Calculated properties

At the DFT-HSE06 level, Pt replacing Ir (site 2 of 2) in IrTa (space group Pmma) (1 in 12) shows a D(E) averaged from about 0.4 eV below to about 0.4 eV above E_F of 0.573 states/eV per atom.
According to BEEF-vdW, Al2NiRu2Nb (space group Amm2) has a D(E) averaged from about 0.4 eV below to about 0.4 eV above E_F of 0.581 states/eV per atom.
According to r2SCAN+D3(BJ)+SOC, vanadium replacing Sn in hexagonal SnTi3 (1 in 6) has a D(E) averaged from about 0.4 eV below to about 0.4 eV above E_F of 1.057 states/eV per atom.
At the DFT-HSE06 level, a neutral In vacancy defect (next to 2 N) in In4NAs3 (space group Amm2) (32-atom cell) shows a D(E) averaged from about 0.4 eV below to about 0.4 eV above E_F of 0.306 states/eV per atom.
According to DFT-PBEsol, Cu2V3Ta (space group Amm2) has a D(E) averaged from about 0.4 eV below to about 0.4 eV above E_F of 0.873 states/eV per atom and an excess enthalpy over a mechanical mixture of Fmmm V2Cu and Fmmm Ta2Cu of 29.45 meV/atom.
According to r2SCAN+SOC, Sn3AlZr5 (space group P6_3/mcm) has a D(E) averaged from about 0.4 eV below to about 0.4 eV above E_F of 0.620 states/eV per atom.
According to TASK, LaHf2Ir2 (space group I4/mmm) has a D(E) averaged from about 0.4 eV below to about 0.4 eV above E_F of 0.747 states/eV per atom.
According to BEEF-vdW, NiZrHfGeSi (space group Cm) has a D(E) averaged from about 0.4 eV below to about 0.4 eV above E_F of 0.518 states/eV per atom.
According to OFR2, Y5Sb3 (space group P6_3/mcm) has a D(E) averaged from about 0.4 eV below to about 0.4 eV above E_F of 0.770 states/eV per atom.
At the DFT (LDA) level, Cr12Sn3Si (space group Fm-3) shows a D(E) averaged from about 0.4 eV below to about 0.4 eV above E_F of 0.921 states/eV per atom.
At the DFT-PBEsol level, a neutral N vacancy defect in molybdenum mononitride (MoN) (space group P6_3/mmc) (32-atom cell) shows a D(E) averaged from about 0.4 eV below to about 0.4 eV above E_F of 0.419 states/eV per atom.
At the GFN1-xTB (tight binding) level, CSi3 (space group Pmmn) shows a D(E) averaged from about 0.4 eV below to about 0.4 eV above E_F of 0.108 states/eV per atom.